Computed values

Ca-doped polar orthorhombic ZrO2 (Pca2₁) with Ca on 3.12% of cation sites and charge-compensating vacancies on 1.56% of O sites, (001) thin film under -3% epitaxial strain, equal biaxial, one Zr31CaO63 SQS supercell, single-domain, Cartesian 1 along the longest lattice vector of the polar cell, 3 along +P with fluorite as the zero of polarization by DFT-PBEsol (remark: not checked against measurements) -> elastic tensor component C11 428 GPa, elastic tensor component C22 359 GPa, elastic tensor component C33 401 GPa, elastic tensor component C23 154 GPa, elastic tensor component C13 146 GPa, elastic tensor component C12 212 GPa
polar orthorhombic (Pca21) Hf0.5Zr0.5O2 with Sn on 6.25% of the cation sites, (001) thin film under 0% epitaxial strain, equal biaxial, one Hf15Zr15Sn2O64 SQS supercell, single-domain, Cartesian 1 along the longest lattice vector of the polar cell, 3 along +P with fluorite as the zero of polarization by DFT-PBEsol (remark: not checked against measurements) -> elastic tensor component C11 346 GPa, elastic tensor component C22 381 GPa, elastic tensor component C33 369 GPa, elastic tensor component C23 123 GPa, elastic tensor component C13 99 GPa, elastic tensor component C12 137 GPa